Calculated properties

Crystal & Symmetry & Case & Functional & Remark & Result \\
\hline
an O vacancy with added 2 F near the interface of monoclinic HfO2(001) on amorphous SiO2 & - & 0.7 Å into the monoclinic HfO2 from interface 1 & HISS & one site in one model; not checked against measurements & total energy gain from adding 2 free F atoms, charge state +1 throughout 8.99 eV; total energy gain from adding 2 free F atoms, charge state 0 throughout 12.34 eV; binding energy (positive if bound) relative to 2 free F atoms (Fermi level at mid-gap of monoclinic HfO2) 9.24 eV; binding energy (positive if bound) relative to 2 free F atoms (Fermi level at the CBM of monoclinic HfO2) 12.34 eV \\
wurtzite AlN & No. 186 & defect pair of a Mg substitutional on Al and a Be substitutional on Al, charge -1, spin 1/2, about Cs symmetry, nucleus: Al with 4 N at 1.87 to 1.90 Å, 1.9 Å from the atom with the most spin, mean of 2 alike & HSE06 & the isotropic part lacks core polarization & smallest-magnitude principal component of A(²⁷Al) -24.2 MHz; ²⁷Al principal hyperfine constant A$_{ii}$ (middle in magnitude) -26.3 MHz; largest-magnitude principal value of the ²⁷Al hyperfine tensor -26.9 MHz \\
the gas-phase protolysis WO(OH)2Cl2 + H2O → WO(OH)3Cl + HCl & - & - & ωB97M-V//ωB97X-D3(BJ) & this method missed its lab check on activation energies; the saddle lies below the separated products & enthalpy of activation at 298 K (singlet pathway, from separated reactants) -1.0 kJ/mol \\
hexagonal wurtzite Ga$_{0.67}$Sc$_{0.33}$N(0001) slab between the Al-terminated (001) surfaces of two RhAl electrodes shorted together & - & 8 cation layers thick, ordered alloy with zigzag minority-cation chains, CsCl-type RhAl strained to match the film, abrupt interfaces, single domain & RPBE on r2SCAN+rVV10 geometries & the same calculation in HSE06 missed its lab check & Φ$_n$ (P pointing away from the interface) 0.57 eV; conduction-band offset from the electrode Fermi level (P toward the interface) 1.71 eV; hole injection barrier at the electrode from which the polarization points away 2.62 eV; φ$_{Bp}$ at the interface where P points from the film into the electrode 1.48 eV \\
amorphous HfO$_2$ surface at a coverage of 6.7 OH per nm² & - & Si atom (in SiH3; bonded to 3 H, and to O of the surface) of reacted SiH3Cl (split into SiH3 (on O) and Cl (on Hf)), at a coverage of 0.84/nm² & PBEsol ΔSCF on r2SCAN+rVV10 geometries & not checked against measurements; one small patch, and a learned potential made the glass; other products may be lower & ΔBE(Si 2p3/2) vs. Si bonded to 3 H and Cl in SiH$_3$Cl(g) -2.25 eV \\
the aqueous cleavage of the Si-O bond of Si(OH)F2-OSiH3 (a cluster model of SiO2) by HF with H3PO4 & - & 3 further explicit waters, etchant at 1 mol/L, its parts already together, associative path & PBE0-D3(BJ)/SMD//B3LYP-D4 & this method missed its lab check & G(TS2) − G(separated reactants) for H transfer at 25 °C 38.5 kJ/mol; Gibbs free energy change from the separated reactants to the second intermediate, an adduct, at 25 °C 38.5 kJ/mol \\
amorphous indium gallium zinc oxide with an atomic ratio of In:Ga:Zn = 10:1:1 & - & O atom (bonded to 4 In; 2.72 Å from the defect) at an O vacancy holding one H (charge -1; as H on metal; the missing O was bonded to 4 In; nearest metals In at 2.0 Å, In at 2.5 Å, In at 2.5 Å, Ga at 2.7 Å and In at 3.2 Å) & HSE06 on r2SCAN geometries & such values missed their lab check; a learned potential made the glass; it may ionize in a larger cell; metals trap two of the electrons, and in HSE06 such forms are almost never as stable as charge +1; includes a lasting rearrangement of the glass & ¹⁷O NMR quadrupolar coupling parameter C_Q -3.81 MHz \\
Cr at the Cu(111)/3C-SiC(111) coincidence interface with Si-terminated SiC & - & one solute per 0.72 nm² of interface, lattice-matched at 13:9 surface cells with a 13.9° twist, mismatch strain of -1.4% and -1.4% taken up by SiC & RPBE & the same calculation in r2SCAN missed its lab check; an idealized interface, with no sites tried inside the SiC; the conductor would break within itself first & ΔW$_{sep}$ per solute atom (Rice-Wang), solute on the Cu fracture surface, negative for embrittlement 0.57 eV \\
diamond cubic Si & - & defect pair of a Si interstitial and substitutional As, net magnetization 0 μB (q = +1), 1 μB (q = 0) & HISS + one-dimensional multiphonon theory with HSE06 coupling & it has rearranged away from the named sites; one vibration describes it poorly; such values missed their lab check badly, and real capture can be far faster & hole-capture cross section of the 0 charge state at 300 K, direct multiphonon process 1.5e-17 cm² \\
HfF$_4$(100) with a single HfF$_4$ unit added & - & reaction Hf* + 4 F* + 3 CH3OH(g) → HfF(OCH3)3(g) + 3 HF(g) at the added Hf atom (originally bonded to 6 F), lateral cell area of 1.52 nm² & rev-vdW-DF2//r2SCAN+rVV10 & r2SCAN+rVV10 missed its lab check on which materials etch & overall energy of reaction per atom etched 2.62 eV \\
gas-phase reaction Ru(dmbd)(CO)2 + Si(CH3)(OSiH3)3 → Ru(Si(OSiH3)3)(dmbd)(CH3)(CO)2 & - & second reactant: a molecular model of a methyl; surface modeled: a low-k organosilicate; dmbd: 2,3-dimethylbutadiene & ωB97M-V//ωB97X-D3(BJ) & not checked against measurements; the pair has a much lower bound form, so the molecule may stay on the site instead & enthalpy change of the reaction at 298 K -16.1 kJ/mol; reaction Gibbs free energy (T = 100 °C, p = 1 bar) 66.0 kJ/mol; reaction Gibbs free energy (T = 200 °C, p = 1 bar) 88.0 kJ/mol; reaction Gibbs free energy (T = 300 °C, p = 1 bar) 109.7 kJ/mol; reaction Gibbs free energy (T = 400 °C, p = 1 bar) 131.1 kJ/mol \\
CoCl2(10-14) with one added CoCl2 unit & - & ligand transfer Cl* + Hhfac → hfac* + HCl, which hands hfac to the added Co atom (originally bonded to 4 Cl), 1.49 nm² cell & rev-vdW-DF2//r2SCAN+rVV10 & r2SCAN+rVV10 missed its lab check on barriers; a higher saddle may lie on the way & intrinsic barrier from the adsorbed state 0.66 eV; transition-state energy vs. reactants at infinite separation -0.21 eV; transition-state energy relative to the adsorbed products 0.45 eV; maximum energy climb along the path through desorption, from any state to a later one 0.66 eV \\
transition state of the gas-phase silylation Co(acac)2 + SiH2Cl2 → Co(SiHCl2)(acac) + Hacac & - & quartet path; Hacac: acetylacetone (enol), acac: acetylacetonate & ωB97X-D3(BJ) & - & length of the developing hydrogen–oxygen bond 1.23 angstrom; Mayer bond order (MBO) of the H–O bond being formed 0.37 \\
α-cristobalite SiO$_2$(101) with 4.9 single Si-OH groups per nm² & - & reaction O-H* + V(NMe2)4 → O-V(NMe2)3* + HNMe2 (first ligand exchange), 1.63 nm² slab cell & r2SCAN+rVV10 & - & ΔE$_{ZPE}$ of the intrinsic activation barrier (adsorbed state → TS) -0.09 eV; change in the transition-state energy on including ZPE, versus separated reactants -0.08 eV; zero-point vibrational contribution to ΔE$_{ads}$ in the pre-reaction state 0.01 eV; difference in zero-point energy between the separated products and the separated reactants (products minus reactants) 0.01 eV \\
NbB2 & P6/mmm & Mn migration by the vacancy mechanism, on Nb's site, paired with a vacancy of Nb & optB86b-vdW on r2SCAN geometries & - & magnetic moment of Mn at the transition state 1.92 Bohr magnetons \\
(0001) surface of β-Si$_3$N$_4$ bearing 6.0 NH$_2$ and 6.0 NH per square nanometer & - & band of the Si-N stretch of NH2 bonded to Si (mixed with the motion of the slab's own bonds; the lower in wavenumber of 2 such; one mode per cell) at the reacting site after the step Ru(dmbd)(CO)3 → Ru(dmbd)(CO)2* + CO (dmbd = 2,3-dimethylbutadiene), lateral cell size 1.5 nm² & r2SCAN+rVV10 & not checked against measurements; the product may have lower forms & infrared intensity per cell for polarization perpendicular to the surface 19 km/mol \\
bare Ru(0001) & - & band of the antisymmetric C-H stretch of CH3 bonded to N (2 modes per cell) at the reacting site after the step NMe2* → NMe* + CH3* (earlier: NMe2 is adsorbed alone), 1.0 nm² cell & rev-vdW-DF2 & such values missed their lab check in r2SCAN+rVV10; the product may have lower forms & intensity-weighted centroid of the harmonic frequencies 2977 cm-1 \\
gaseous GaCl3(AsH3) & - & name: (arsine)trichlorogallium & binary-encounter-Bethe (BEB) theory on G0W0 levels//ωB97X-D3(BJ) & not checked against measurements & k$_{iz}$ (Maxwellian, T$_e$ = 2 eV) 3.7e-16 m³/s; k$_{iz}$ (Maxwellian, T$_e$ = 3 eV) 3.5e-15 m³/s; k$_{iz}$ (Maxwellian, T$_e$ = 5 eV) 2.5e-14 m³/s; k$_{iz}$ (Maxwellian, T$_e$ = 10 eV) 1.3e-13 m³/s \\
surface reaction Al(CH3)2* + RuF5* ⟶ Al(CH3)2F* + RuF4* on the Al/Ru-terminated RuAl(110) slab & - & - & RPBE//rev-vdW-DF2 & - & transition-state energy relative to the separately adsorbed reactants 0.28 eV \\
surface reaction WCl$_6$(a) → WCl$_5$(a) + Cl(a) on the Si termination of tetragonal WSi$_2$(112) in the presence of 6.4 preadsorbed Cl atoms per nm² & - & simulation cell of 1.24 nm² in the surface plane & r2SCAN+rVV10//rev-vdW-DF2 & the same calculation in rev-vdW-DF2 missed its lab check on clean surfaces' barriers; the layer has a lower arrangement that the search missed; the barrier may be too high, as the path starts above the reactants' lowest state; the surface itself rearranges; the layer rearranges into a higher form than its reference, and a lower one may exist; may include a further rebuilding of the surface; it binds differently on the clean surface & ΔE$_{TS}$ relative to the clean surface (gas-phase reference for both) 2.24 eV \\
additional rhodium atom in the amorphous MgSiO$_3$ matrix & - & q = +2, average of the lowest-energy sites of the cells & r2SCAN & this method missed its lab check; a learned potential made the glass & shortest interatomic distance from Rh 2.09 angstrom \\
distorted, bare (100) slab of cubic TaN & - & surface Ta atom (bonded to 5 N, and to Cl of the adsorbate; 0.5 Å below the adsorbate-free surface's top heavy atom) beside reacted SiH3Cl (split into SiH2 (on N and Ta), H (on Ta) and Cl (on Ta)), at a coverage of 0.65/nm² & PBEsol ΔSCF on r2SCAN+rVV10 geometries & its lab check passed, but had no case like this; the thin slab distorts; the surface is metastable, as it has a lower form; the slab is probably too thin, so it may be 0.4 eV off; other products may be lower & ΔE$_B$(Ta 4f7/2) relative to the substrate line -0.08 eV \\
the gas-phase dissociative electron attachment e⁻ + ScCl2(OSiMe3) → ScCl(OSiMe3)⁻ + Cl & - & - & r2SCAN-D4//ωB97X-D3(BJ) & not checked against measurements & 0 K thermochemical threshold energy 4.21 eV \\
InP & F-43m & ordered alloy with Sb on 1 of 8 P sites, neutral In8P7Sb cell of symmetry F-43m, in shear on (111) along [11-2], other stresses relaxed & r2SCAN & not checked against measurements; earlier instabilities weren't tested & ideal shear strength (first maximum of the true stress) 3.99 GPa; critical engineering shear strain at the stress peak 31.5 %; relative change in theoretical shear strength compared with the undoped material -16.1 % \\
elementary step SiH$_3$CH$_3$* → CH$_3$* + SiH$_3$* on the Si-terminated tetragonal MoSi$_2$(112) slab bearing 1.8 C$_6$H$_6$ species per nm² & - & simulation cell of 1.65 nm² in the surface plane & rev-vdW-DF2 & - & breaking C-Si bond distance at the TS 2.22 angstrom; magnitude of the TS imaginary frequency with the slab atoms held fixed 255 cm-1; q$_{Bader}$(ads) at the TS -0.25 e; zero-point vibrational energy correction to the forward reaction barrier -0.02 eV \\
zinc-blende CdTe & F-43m & interstitial Cl & HSE06 & a lower state may be missing; spin-orbit coupling matters here, and is left out; this method missed its lab check & (1+/1-) defect level above the top of the valence band 0.67 eV; (1+/1-) defect level below the bottom of the conduction band 0.91 eV \\
Ir in place of one Ti atom 2.2 Å below the TiN(100) surface & - & - & BEEF-vdW on rescaled rev-vdW-DF2 geometries & the same calculation in rev-vdW-DF2 missed its lab check on pure metals & ΔE$_{sub}$ (Ir from Ir(s), Ti to Ti(s)) 6.26 eV; impurity segregation energy, E(this site) − E(same site type 4.2 Å deep) -0.43 eV \\
SiO$_2$/4H-SiC(1$\bar{1}$00) & - & added Si atom (bonded to 1 O at 1.65 Å and 3 Si at 2.23 to 2.25 Å; 0.2 Å into the amorphous SiO2 from the interface) at Si on C's site (charge 0; 0.2 Å into the amorphous SiO2 from the interface) in a stack & PBEsol ΔSCF on HSE06 geometries & atoms' shifts narrowly missed their lab check; one small model of the interface; the frozen core made Si's shifts 12% too large in test molecules; includes this model's interface dipole & Si 2p core-level shift (CLS) referenced to the average binding energy inside the 4H-SiC with the defect absent -1.07 eV; ΔE$_{init}$(Si 2p) relative to the mean binding energy inside defect-free 4H-SiC -1.07 eV; final-state contribution to the Si 2p core-level shift relative to the mean line inside defect-free 4H-SiC 0.00 eV \\
otherwise clean InSb(110) & - & reaction CH3* + H* → CH4(g) (recombinative desorption) at two bonded surface atoms (In-CH3 and Sb-H), 1.80 nm² cell & transition-state theory on r2SCAN+rVV10 & this method missed its lab check on barriers & log10 of k in 1/s for the activated step at a temperature of 300 °C 1.6; log10 of k in 1/s for the activated step at a temperature of 400 °C 3.3; log10 of k in 1/s for the activated step at a temperature of 500 °C 4.5 \\
reaction CpH* → (Cp)* + H* on Ni-terminated δ-Ni2Si(100) (axes b < a < c) precovered with 15.3 Si per nm² & - & simulation cell of 1.05 nm² in the surface plane & harmonic transition-state theory on r2SCAN+rVV10//rev-vdW-DF2 & the same calculation in rev-vdW-DF2 missed its lab check on clean surfaces' barriers & log₁₀ of the forward rate constant k$_f$ (s⁻¹) at 200 °C 1.5; log₁₀ of the forward rate constant k$_f$ (s⁻¹) at 300 °C 3.7; log₁₀ of the forward rate constant k$_f$ (s⁻¹) at 400 °C 5.3; log10 γ at 300 °C, γ = reaction probability per gas-surface collision -1.7 \\
adsorbate-free Ni(111) surface & - & ordered monolayer of the alcohol C4H10O (R-OH → RO* + ½ H2, R = butyl), 1-molecule cell, 3.85 molecules/nm² & optB88-vdW on rev-vdW-DF2 geometries & this kind of calculation missed its lab check; such changes were mostly too negative; noisy by about 0.05 eV & ΔWF upon coating -1.70 eV \\
α-Al$_2$O$_3$(0001) slab with O exchanged for 2 F at a density of 0.7 per nm², starting from the clean surface & - & recoil ejection of AlF from the surface, AlF kicked collectively along the outward normal, 2 Al–O + 1 Al–F bonds to the surface, Al depth 1.63 Å below the top atom, cell area 1.37 nm², 0 K & PBEsol on r2SCAN geometries & not checked against measurements & energy required to fully detach neutral AlF without re-optimisation of either fragment 10.63 eV \\